Simulation summary

compound & space group & functional & calculated direct gap Eg^dir [eV] & calculated band gap with SOC [eV] \\
\hline
AlPSe & C2/m, no. 12 & HSE06 & 1.46 & 1.38 \\